Computed values

When the gas-phase dissociative ionization e⁻ + n-Si4H10 → SiH3SiHSiH2SiH3⁺ + H + 2 e⁻ (parent molecule: tetrasilane) is calculated with B2GP-PLYP-D3(BJ)//ωB97X-D3(BJ) (remark: not checked against measurements), the 0 K thermochemical threshold energy is 10.22 eV.

We ran optB88-vdW//rev-vdW-DF2 on the reaction Si2H6* → 2 SiH3* on Si-terminated CoSi2(111) precovered with 1.8 PF3 per nm² (lateral cell area: 1.12 nm²) (remark: not checked against measurements) and found that its reaction energy with each species adsorbed separately is -1.10 eV.

When SiH<sub>3</sub>Cl(ads) → SiH<sub>3</sub>(ads) + Cl(ads) on Ni-terminated δ-Ni<sub>2</sub>Si(100) (axes b < a < c) is calculated with harmonic transition-state theory on optB88-vdW//rev-vdW-DF2 (remark: the same calculation in rev-vdW-DF2 missed its lab check on barriers; the barrier may be too low, as DFT didn't follow the whole path; it probably has a faster way to split), the log10 of the rate constant of the forward reaction in s⁻¹ at 200 °C is 6.1, the log10 of the rate constant of the forward reaction in s⁻¹ at 300 °C is 7.3, the log10 of the rate constant of the forward reaction in s⁻¹ at 400 °C is 8.1, the log10 of the backward rate constant in site⁻¹ s⁻¹ at 300 °C and unit coverages is 3.5 and the log10 of the reactive uptake coefficient per gas-surface collision at T = 300 °C is 0.0.

When Cu on Al's site in α-Al2O3 [R-3c] (in its lowest form at each charge) is calculated with HSE06 (remark: not checked against measurements), the Ω<sub>rel</sub> at q = 0 is 2.2 Å³.

When the Si<sub>i</sub> defect in h-BN is calculated with r2SCAN+rVV10, the Q<sub>Bader</sub>(Si), q = +2 is 1.57 e, the Q<sub>Bader</sub>(Si), q = +1 is 0.77 e, the Q<sub>Bader</sub>(Si), q = 0 is 0.48 e, the Q<sub>Bader</sub>(Si), q = -1 is 0.48 e, the Q<sub>Bader</sub>(Si), q = -2 is 0.90 e and the Q<sub>Bader</sub>(Si), q = -3 is 1.33 e.

When an O atom (bonded to 1 In and 3 Zn; 3.80 Å from the defect) at interstitial H (charge +1; as a hydroxyl; nearest metals Ga at 2.4 Å, In at 2.4 Å, In at 2.7 Å, Zn at 2.8 Å and Zn at 3.0 Å) in amorphous 2:1:2 indium-gallium-zinc oxide is calculated with r2SCAN (remark: such values missed their lab check; a learned potential made the glass), the electric quadrupole coupling constant C_Q of the O-17 nucleus is 2.66 MHz and the quadrupolar asymmetry parameter η<sub>Q</sub> is 0.77.

When an O atom (bonded to 1 In, 1 Ga and 1 Zn; 3.12 Å from the defect) at an O vacancy holding one H (charge -1; as H on metal; the missing O was bonded to 1 In and 2 Ga; nearest metals Ga at 1.7 Å, Ga at 1.8 Å, In at 2.5 Å, Ga at 3.4 Å and Zn at 3.4 Å) in a-InGaZnO<sub>4</sub> obtained at a quenching rate of 270 K ps⁻¹ is calculated with r2SCAN (remark: such values missed their lab check; a learned potential made the glass; metals trap two of the electrons, and in HSE06 such forms are almost never as stable as charge +1; includes a lasting rearrangement of the glass), the electric quadrupole coupling constant C_Q of the O-17 nucleus is 4.55 MHz and the quadrupolar asymmetry parameter η<sub>Q</sub> is 0.57.

We ran r2SCAN+rVV10 on the reaction AlI2* + F* + SiI4(g) → AlI3* + SiFI3(g) at a top Al atom (originally bonded to 5 F) on amorphous AlF3 (1.39 nm² cell) (remark: not checked against measurements; a state may be metastable; one site of one small amorphous model) and found that its reaction energy for uptake of the ligand is 1.02 eV.